compound; space group; case; method; remark; result
HfZrO₄; P2₁; Sc on the Hf site (ScHf), alloy with an ordered atomic arrangement; DD-RSH-CAM; "less sure for a partly filled d or f shell; this method missed its lab check"; "(+/-) thermodynamic transition level above the valence band edge 1.75 eV; (+/-) thermodynamic transition level below the conduction band edge 4.97 eV"
corundum (Al₂O₃); -; vacancy-F pair (VO–FO), total magnetic moment 1 μB for q = +2 and 0 μB for q = +1; HISS; "the pair isn't bound at some charges; this method missed its lab check"; "(2+/+) thermodynamic transition level above the valence band edge 4.38 eV; (2+/+) thermodynamic transition level below the conduction band edge 5.06 eV"
Al₇BN₈; Cm; Sr on the B site (SrB), alloy with an ordered atomic arrangement; DD-RSH-CAM; "a charge may not be stable; this method missed its lab check"; "(+/0) thermodynamic transition level above the valence band edge 1.22 eV; (+/0) thermodynamic transition level below the conduction band edge 4.68 eV; (0/-) thermodynamic transition level above the valence band edge 1.26 eV; (0/-) thermodynamic transition level below the conduction band edge 4.63 eV"
α-BeO; -; Gd on the Be site (GdBe); r²SCAN with HSE06 band edges; "the host's gap may be too narrow; the carriers may be the host's own; this method missed its lab check; 4f levels left out"; "(+/0) thermodynamic transition level above the valence band edge 7.81 eV; (+/0) thermodynamic transition level below the conduction band edge 1.76 eV"
InAlP2; P-4m2; Cr on Al's site; r²SCAN with HSE06 band edges; "less sure for a partly filled d or f shell; this method missed its lab check"; "(+/0) thermodynamic transition level above the valence band edge 0.49 eV; (+/0) thermodynamic transition level below the conduction band edge 1.78 eV; (0/-) thermodynamic transition level above the valence band edge 1.17 eV; (0/-) thermodynamic transition level below the conduction band edge 1.09 eV"
one excess La atom in amorphous Si-rich silicon nitride (SiN) hydrogenated to 13 at.% H; -; energetically preferred site of each cell, arithmetic mean over cells; DD-PBE0 on r²SCAN geometries; "not checked against measurements; the glass is a bond-switching model"; (3+/+) thermodynamic transition level above the valence band edge 1.09 eV
3R-MoS₂; R3m; Ag interstitial (Agᵢ); r²SCAN+rVV10 with HSE06 band edges + a hydrogenic model with r²SCAN's band mass; "a lower state may be missing; less sure for a partly filled d or f shell"; "(+/0) thermodynamic transition level above the valence band edge 1.35 eV; (+/0) thermodynamic transition level below the conduction band edge 0.08 eV"
cubic GaAs; -; Nb on the Ga site (NbGa), total magnetic moment 1 μB for q = +1 and 2 μB for q = 0; HSE06; -; "(+/0) thermodynamic transition level above the valence band edge 0.26 eV; (+/0) thermodynamic transition level below the conduction band edge 1.08 eV"